Simulation summary

With r2SCAN meta-GGA, we obtain for monoclinic Ca2Ag3Zn2 (C2/m) an absorptive part of the interband relative permittivity at 0.5 eV of 88, an absorptive part of the interband relative permittivity at 0.75 eV of 54, an absorptive part of the interband relative permittivity at 1 eV of 38, an absorptive part of the interband relative permittivity at 1.25 eV of 28, an absorptive part of the interband relative permittivity at 1.5 eV of 16 and an absorptive part of the interband relative permittivity at 2 eV of 9.4.
Calculations on rhombohedral Rh4SiP (R-3m) with r2SCAN meta-GGA yield an absorptive part of the interband relative permittivity at 0.5 eV of 51, an absorptive part of the interband relative permittivity at 0.75 eV of 24, an absorptive part of the interband relative permittivity at 1 eV of 16, an absorptive part of the interband relative permittivity at 1.25 eV of 14, an absorptive part of the interband relative permittivity at 1.5 eV of 11 and an absorptive part of the interband relative permittivity at 2 eV of 9.7.
Calculations on CuAu2Ga2 (Cmc21) with r2SCAN meta-GGA yield an absorptive part of the interband relative permittivity at 0.5 eV of 87, an absorptive part of the interband relative permittivity at 0.75 eV of 74, an absorptive part of the interband relative permittivity at 1 eV of 57, an absorptive part of the interband relative permittivity at 1.25 eV of 39, an absorptive part of the interband relative permittivity at 1.5 eV of 28 and an absorptive part of the interband relative permittivity at 2 eV of 22.
Calculations on trigonal La2Pd4AlSn (P-3m1) with r2SCAN meta-GGA yield an absorptive part of the interband relative permittivity at 0.5 eV of 83, an absorptive part of the interband relative permittivity at 0.75 eV of 36, an absorptive part of the interband relative permittivity at 1 eV of 20, an absorptive part of the interband relative permittivity at 1.25 eV of 11, an absorptive part of the interband relative permittivity at 1.5 eV of 8.0 and an absorptive part of the interband relative permittivity at 2 eV of 8.0.
Calculations on tetragonal ScCoRh2C (P4/mmm) with r2SCAN meta-GGA yield an absorptive part of the interband relative permittivity at 3 eV of 17 and an absorptive part of the interband relative permittivity at 5 eV of 7.6.
Calculations on tetragonal CaMnAs2 (P4/nmm) with r2SCAN meta-GGA yield an absorptive part of the interband relative permittivity at 0.5 eV of 2.5, an absorptive part of the interband relative permittivity at 0.75 eV of 16, an absorptive part of the interband relative permittivity at 1 eV of 5.7, an absorptive part of the interband relative permittivity at 1.25 eV of 5.5, an absorptive part of the interband relative permittivity at 1.5 eV of 4.9 and an absorptive part of the interband relative permittivity at 2 eV of 8.0.
With r2SCAN meta-GGA, we obtain for BaAg2In2 (I4/mmm) an absorptive part of the interband relative permittivity at 0.5 eV of 34, an absorptive part of the interband relative permittivity at 0.75 eV of 26, an absorptive part of the interband relative permittivity at 1 eV of 35, an absorptive part of the interband relative permittivity at 1.25 eV of 38, an absorptive part of the interband relative permittivity at 1.5 eV of 25 and an absorptive part of the interband relative permittivity at 2 eV of 9.6.
Calculations on monoclinic Ag5GaTe6 (C2/m) with r²SCAN+rVV10 yield an absorptive part of the interband relative permittivity at 3 eV of 8.3 and an absorptive part of the interband relative permittivity at 5 eV of 6.8.